PBEsol on HSE06 geometries predicts that the Ca$_{\mathrm{Si}}$ defect in 4H-silicon carbide (P6$_3$mc) (4H polytype, charge -1, spin 1/2, on the quasi-cubic site of Si, about Cs symmetry, nucleus: C with 3 Si at 1.80 to 1.81 Å and 1 Ca at 2.23 Å, 3.76 Å from the atom with the most spin, mean of 2 alike) has an isotropic ¹³C hyperfine coupling constant of 4.14 MHz, a b(¹³C) (where A∥ = a + 2b) of 7.26 MHz and a net spin within the atom's Voronoi cell of 0.075 electrons.